With r2SCAN + T-matrix and Boltzmann transport, we obtain for B on In's site in bixbyite In2O3 (space group Ia-3) (C2-symmetric In site, charge +2, B relaxed off the site, no free-carrier scattering, 1e20 defects/cm³) (remark: this method missed its lab check on dopants that give free carriers; the defect's scattering is probably a little low) a phonon thermal conductivity at room temperature with defect-induced force-constant changes but no mass difference of 9.41 W/(m K).
With ωB97M-V/SMD//B3LYP-D4 with 12 explicit outer waters, we obtain for [TaO(C2H3O2)2(OH)2(H2O)]− in water (octahedral, singlet, ligand bound by 2 carboxyl O; ligand, in any protonation state: acetate) a total intrinsic atomic orbital (IAO) charge on the outer waters of -0.25 e.
Calculations on the aqueous cleavage of the Si-As bond of SiH2(OH)-AsH2 (a cluster model of arsenic-doped silicon) by water (helped by NH3) (3 extra explicit H2O, [etchant] = 1 M, associative pathway) with ωB97M-V/SMD//B3LYP-D4 (remark: this method missed its lab check) yield a Gibbs free energy of the reactant complex relative to the separated reactants at 25 °C of 20.0 kJ/mol, a Gibbs free energy of the first transition state (Si-O bond formation and H transfer) relative to the separated reactants at 25 °C of 52.9 kJ/mol, a ΔG for forming the first intermediate, an adduct, from the separate reactants at 25 °C of 36.2 kJ/mol, a Gibbs free energy of TS2 (Si–As bond cleavage) relative to the separated reactants at 25 °C of 37.5 kJ/mol, a ΔG(separated reactants → Int2) at 25 °C, with the bond cleaved and a new substituent on the central atom of 5.9 kJ/mol and a G_rel of the 3rd TS (H transfer, T = 25 °C, zero at separated reactants) of 22.1 kJ/mol.
With rev-vdW-DF2, we obtain for an ordered monolayer of the sulfonic acid C6H6O3S (R-SO3H → RSO3* + H*, R = phenyl, H* on a surface anion) on adsorbate-free monoclinic HfO2(001) surface (molecules packed at 2.53 per nm², 2 to a cell) (remark: includes a rearrangement of the surface) a ⟨N_bonds⟩ (molecule–surface) of 2 per molecule and a mean bond length between adsorbate O and surface Hf of 2.26 Å.
With r2SCAN+rVV10, we obtain for the reaction N-H* + Ge(OEt)4 → N-Ge(OEt)3* + EtOH (first ligand exchange) on NH2/NH-terminated β-Si3N4(0001) (6.0 and 6.0 nm⁻², respectively) (in-plane supercell area of 1.50 nm²) a slab HOMO energy vs. vacuum before reaction of -4.24 eV, a slab ε_LUMO referenced to the vacuum level (before reaction) of -0.54 eV and a change in outward dipole moment per cell from the initial surface to the transition state of -0.21 e Å.
Calculations on the reaction AlCl3(g) → AlCl2* + Cl* (dissociative adsorption; the two halves go to the two atoms of one dimer) at whichever two nearby dimer atoms give the lowest path (bare Si and bare Si) on bare Si(001)-2×1 (in-plane supercell area of 2.36 nm²) with r2SCAN+rVV10 (remark: the saddle may be that of another motion) yield a TS bond length of the new Al-Si bond of 2.42 Å, a TS bond length of the new Cl-Si bond of 2.09 Å and a saddle-point distance R(Al···Cl) of the bond broken in the reaction of 3.85 Å.
Calculations on Zr substituting for Ti in amorphous TiB2 (mean of the per-site values) with r2SCAN (remark: not checked against measurements; a learned potential made the glass; sites were chosen for an easy hop of the host's atom) yield a binding energy to a neighboring Ti vacancy (positive = attractive) of 0.22 eV, a vacancy exchange barrier with a neighboring Ti vacancy of 1.67 eV and a vacancy-hop activation energy relative to Ti self-diffusion (migration barrier difference minus binding energy) of -0.27 eV.
With rev-vdW-DF2, we obtain for an ordered monolayer of the carboxylic acid C12H24O3 (R-COOH → RCOO* + ½ H2, R = 11-hydroxyundecyl) on bare Ir(111) (5.24 molecules per nm², 1 per cell) (remark: not checked against measurements) a bare-substrate work function of 5.79 eV.
Calculations on oxygen-deficient La-doped rutile TiO2 (2 Ti-site La and 1 O vacancy in 8 f.u.) (lowest-energy configuration found, (110) film epitaxially strained to SnO2, space group P1, axes of the ideal rutile cell with a ≤ b) with r2SCAN+rVV10 (remark: not checked against measurements; the rutile cell is probably only metastable; the rutile cell is partly reconstructed; functionals disagree on how polar it is; for one orientation of the dopants; the film keeps a shear from its dopants' order; undoped rutile TiO2 comes out much too soft; includes local shifts around the defects) yield a P_ionic from formal oxidation states of 8.9 μC cm⁻².
Calculations on the reaction Zr(dmae)* + Hdmae(g) → Zr(dmae)2* + H* (on O) (dmae = 2-dimethylaminoethoxide) at a top Zr atom (originally bonded to 6 O) on clean (-111)-oriented slab of monoclinic ZrO2 (surface area of 1.33 nm² per cell) with ωB97M-V//r2SCAN+rVV10 (remark: not checked against measurements; a state may be metastable; crowded by its periodic images) yield a ΔE of ligand uptake of -1.92 eV.
With RPBE//r2SCAN+rVV10, we obtain for the ligand transfer F* + SiCl4 → Cl* + SiFCl3, which hands Cl to a top Ga atom (originally bonded to 5 F; already with 1 Cl in place of as many F) on GaF3(01-12) at its fivefold site (2.01 nm² cell) (remark: r2SCAN+rVV10 missed its lab check on barriers; a higher saddle may lie on the way; other bonds change too; the ligand ends on another atom; the saddle covers only a later part of the step) an overall barrier height with desorption, max(Ej − Ei) for state j after state i of 0.91 eV.
With r2SCAN ΔSCF on r2SCAN+rVV10 geometries, we obtain for a surface O atom (bonded to H and Ta, and to Hf of the adsorbate; donating an H bond to O; 1.1 Å below the adsorbate-free surface's top heavy atom) beside the adsorbed product of the step O-Hf(NEtMe)3* + H2O → O-Hf(NEtMe)2(OH)* + HNEtMe (earlier: Hf(NEtMe)4 binds at O-H and loses NEtMe as HNEtMe) on amorphous Ta2O5 surface with OH at an areal density of 4.7 nm⁻² (areal coverage of 0.79 per square nanometer) (remark: its lab check passed, but had no case like this; one small patch, and a learned potential made the glass; the surface is metastable, as it has a lower form; the product may have lower forms) a binding energy Eb of the oxygen 1s level with respect to the vacuum level of the surface without adsorbates (calibrated to one measured line) of 536.36 eV, an O 1s relative binding energy (substrate line set to zero) of 1.13 eV, an O 1s core-level shift excluding final-state screening, relative to the same line of the substrate of 0.18 eV and a final-state component of the O 1s CLS (referenced to the substrate line) of 0.95 eV.
Calculations on H2O2 + SiH2(OH)(GeH3) → H2O + SiH(OH)2(GeH3) (in water) (pure water as a continuum only, non-dissociated solutes at 1 mol/L) with r2SCAN-D4/SMD//B3LYP-D4 (remark: checked against only a few measurements) yield a Gibbs free energy of reaction at 25 °C of -434.2 kJ/mol.
With r2SCAN+rVV10, we obtain for polar orthorhombic (Pca21) HfO2 with Al on 9.38% of the cation sites and V on 9.38% of the cation sites (stress-free, one quasi-random Hf26Al3V3O64 cell, uniform polarization reversal through the tetragonal structure) (remark: not checked against measurements; the tetragonal structure is distorted; the reversed state isn't stable) an energy barrier to attain the tetragonal phase of 14.0 meV per formula unit.
With r2SCAN, we obtain for an excess fluorine atom in a-TiN (average over simulation cells, lowest-energy site half occupied, in equilibrium with F2 treated as an ideal gas) (remark: not checked against measurements; the glass itself settled at a site, which makes this unsure; a most stable site has a host atom moved to another place, and a lower one may have been missed; a cell of the glass isn't fully settled; a learned potential made the glass) a gas pressure at 25 °C as log₁₀(p/bar) of -162.9, a gas pressure at 100 °C as log₁₀(p/bar) of -128.5 and a gas pressure at 400 °C as log₁₀(p/bar) of -67.7.
With r2SCAN+rVV10, we obtain for the band of the symmetric Ru-C stretch of CH bonded to two C and Ru (mixed with the skeletal bend at Ru bonded to seven C and O; one mode per cell) at the reacting site after the step O-H* + RuCpEt(CO)2 → O-Ru(C5H5)(CO)2* + C2H6 on hydroxylated α-cristobalite SiO2(101) (single silanols, 4.9 OH/nm²) (in-plane cell area of 1.6 nm²) (remark: such values missed their lab check in r2SCAN+rVV10; the product may have lower forms; less sure, as it couples to atoms that were held) a wave number (harmonic) of 311 1/cm and a vibrational wavenumber in the harmonic approximation with hydrogen exchanged for deuterium of 295 1/cm.
Calculations on an H atom (neighbours Zn at 1.77 Å (which has 4 O), Zn at 1.78 Å (4 O); nearest O at 2.58 and 2.59 Å) at interstitial H (charge -1; as H on metal; nearest metals Zn at 1.8 Å, Zn at 1.8 Å, Zn at 2.6 Å, Zn at 2.8 Å and Zn at 2.8 Å) in amorphous ternary oxide containing gallium and zinc in a mole ratio of 1 to 5 with r2SCAN (remark: such values missed their lab check, which had only other elements; a learned potential made the glass; usually not the lowest form at this charge) yield a ²H quadrupole coupling constant C_Q of 0.051 MHz and a ηQ of 0.10.
With r2SCAN-D4//ωB97X-D3(BJ) (ωB97X-V for some structures), we obtain for the post-reaction complex of the ligand exchange WH2Cl4 + SiH4 → WH3Cl3 + SiH3Cl in the gas phase (calculated as a singlet) (remark: not checked against measurements) a relative enthalpy ΔH at 298 K (isolated reactants taken as zero) of -40.9 kJ/mol.
Calculations on an ordered monolayer of the carboxylic acid C9H18O2 (R-COOH → RCOO* + H*, R = octyl, H* on a surface anion) on bare monoclinic ZrO2(001) (3.73 molecules per nm², 1 per cell) with rev-vdW-DF2 (remark: not checked against measurements; the surface may rebuild to a lower form; includes a rearrangement of the surface) yield a monolayer formation energy per molecule from the uncoated substrate and the vapor (negative values favorable) of -2.82 eV and a reaction energy per unit area relative to the uncoated surface and gas-phase molecules (negative = favorable) of -10.5 eV/nm².
With r2SCAN, we obtain for diffusion of interstitial carbon in molybdenum mononitride (MoN) (space group No. 62) (C sits on an N site and kicks that N out at equilibrium, highest saddle for migration in the (100) plane, 2-fold N coordination of C) (remark: rough, from a coarse k-mesh) a relaxation volume of 10.3 Å³.
Calculations on a C atom (bonded to H, 2 C and Ru, and to Cu of the surface) of intact adsorbed Ru(EtCp)2 on uncovered (100) face of copper (areal coverage of 0.99 per square nanometer) with r2SCAN ΔSCF on r2SCAN+rVV10 geometries (remark: not checked against measurements; partly dissociated, with a bond stretched by over 18%) yield a ΔEB(C 1s) after adding the work function Φ of the adsorbate-free surface, relative to C bound to H, 2 C and Ru in gaseous (EtCp)2Ru (1.43, 1.43 and 2.18 Å from its non-H neighbors) of -0.90 eV, an initial-state part of the C 1s shift (relative to C bonded to H, 2 C and Ru in gaseous Ru(EtCp)2, 1.43, 1.43 and 2.18 Å from its heavy neighbours, after adding the adsorbate-free surface's work function) of 1.61 eV and a final-state (screening) part of the C 1s shift (relative to C bonded to H, 2 C and Ru in gaseous Ru(EtCp)2, 1.43, 1.43 and 2.18 Å from its heavy neighbours, after adding the adsorbate-free surface's work function) of -2.51 eV.
With PBE0-D3(BJ)//ωB97X-D3(BJ), we obtain for the gas-phase ligand exchange Rh(acac)(cod) + Al(CH3)2Cl → Rh(cod)Cl + Al(acac)(CH3)2 (acac: acetylacetonate, cod: 1,5-cyclooctadiene) (remark: not checked against measurements) a ΔH of reaction at 298 K of -46.9 kJ/mol.
Calculations on an O atom (bonded to 1 In and 2 Ga; 2.43 Å from the defect) at an O vacancy holding two H (charge +2; as one H on metal and a hydroxyl; the missing O was bonded to 1 In and 2 Ga; nearest metals Ga at 1.9 Å, In at 2.2 Å, Ga at 2.5 Å, Ga at 2.8 Å and Ga at 3.6 Å) in amorphous ternary oxide containing indium and gallium in a mole ratio of 1 to 2 with LAK on r2SCAN geometries (remark: such values missed their lab check; a learned potential made the glass) yield a ¹⁷O NMR quadrupolar coupling parameter C_Q of -3.18 MHz.
With transition-state theory with Eckart tunneling on ωB97M-V//ωB97X-D3(BJ), we obtain for the gas-phase ligand exchange Ti(N(CH3)2)2Cl2 + Si2H6 → TiH(N(CH3)2)Cl2 + CH3N(CH3)SiH2SiH3 (remark: not checked against measurements) a common logarithm of the limiting high-pressure reaction probability per collision at 100 °C of -14.2, a common logarithm of the limiting high-pressure reaction probability per collision at 200 °C of -12.6, a common logarithm of the limiting high-pressure reaction probability per collision at 300 °C of -11.5 and a common logarithm of the limiting high-pressure reaction probability per collision at 400 °C of -10.8.
Calculations on an O atom (neighbours Zn at 1.89 Å (which has 3 O), Zn at 2.06 Å (4 O), Zn at 2.06 Å (4 O), In at 2.25 Å (5 O); 1.57 Å from the defect) at an O vacancy (charge +2; the missing O was bonded to 1 In and 3 Zn; nearest metals Zn at 2.1 Å, Zn at 2.1 Å, In at 2.5 Å, Zn at 2.8 Å and In at 3.3 Å) in amorphous In-Zn oxide (In:Zn = 1:3) with LAK ΔSCF on r2SCAN geometries (remark: not checked against measurements; a learned potential made the glass; without the cell's charged background, about 0.2 eV higher per unit of positive charge) yield an oxygen 1s core-level binding energy minus its mean value in the film without defects of 1.20 eV.
Calculations on the dissociation of CH3CCHCCH2* into CH2CCHCCH2* and H* on the Al-terminated RuAl(100) surface precovered with 7.4 Al atoms/nm² (in-plane cell area 1.07 nm²) with harmonic transition-state theory on rev-vdW-DF2 (remark: this method missed its lab check on clean surfaces' barriers) yield a log10 k_fwd (s⁻¹) at 200 °C of 0.6, a log10 k_fwd (s⁻¹) at 300 °C of 2.6, a log10 k_fwd (s⁻¹) at 400 °C of 4.1 and a log10 of the reverse reaction rate per site in s⁻¹ at unit coverages and 300 °C of 2.7.
With harmonic transition-state theory on r2SCAN+rVV10//rev-vdW-DF2, we obtain for the reaction CH3CHCH2* → CH2CHCH2* + H* on Si-terminated PtSi(011) (axes b < a < c) precovered with 15.8 Si per nm² (in-plane cell area 1.58 nm²) (remark: the same calculation in rev-vdW-DF2 missed its lab check on clean surfaces' barriers; the surface itself rearranges; the layer rearranges into a lower form than its reference; an adsorbed state may be short-lived; the barrier may be too high, as the path starts above the reactants' lowest state; the search may have missed a lower arrangement of the layer) a log10 of the reverse reaction rate per site in s⁻¹ at unit coverages and 300 °C of -1.9.
Calculations on B on Si's site near the interface of SiO2 on Si(001) (model 3) (1.5 Å into the amorphous SiO2 from interface 2, at a site bonded to 4 O) with r2SCAN (remark: one site in one model; shallow levels aren't counted) yield an equilibrium charge state for any Fermi level position in the Si gap of -1 e.
Calculations on the first transition state in the aqueous cleavage of the Si-O bond of Si(OSiH3)2(OH)-OH (a cluster model of SiO2) by HO2⁻ (keeping its O-O bond) (3 further explicit waters, etchant at 1 mol/L, associative path; at this point: Si-O forms) with ωB97M-V/SMD//B3LYP-D4 yield a Wiberg index of the scissile Si–O bond to the leaving group of 0.78, a q_IAO(central Si) of 1.89 e, a q_IAO(leaving O) of -0.92 e and a Si-O Wiberg bond order (forming bond) of 0.16.
With PBEsol + spin-orbit coupling + Landauer transport, we obtain for the symmetric Σ17 (530)[001] tilt boundary in bcc W with Cl atoms at the interface (substitutional at W site, 1.14 solute atoms/nm²) (remark: the same calculation in r2SCAN missed its lab check on pure metals' clean boundaries; may not be converged) a solute-induced increase in specific grain boundary resistance of -0.040 fΩ m², a resistance-area product of 1.58 fΩ m², a mean reflection coefficient for electrons of 55.3 % and a Landauer–Büttiker conductance per unit area of 0.3494 ×10¹⁵ S/m².
Calculations on platinum substituting for indium in ZB indium monophosphide (q = -1) with r2SCAN + T-matrix (remark: not checked against measurements; the defect's scattering is probably a little low; a charged defect's resonance can depend on the cell's size; rough, as its electronic state depends on the k-points) yield a frequency of the lowest phonon-scattering resonance, sharp or broad, determined from scattering phase shifts of 1.4 THz.
With r2SCAN, we obtain for ruthenia (RuO2) (space group No. 136) (rutile-type structure, shear on (110) along [001], other stresses relaxed) (remark: run without spin, though a magnetic state lies lower at the highest stress; past the first instability in r2SCAN) a lowest vibrational frequency of a small supercell strained 28% in shear (rigid translations removed, imaginary shown as negative) of -6.29 THz.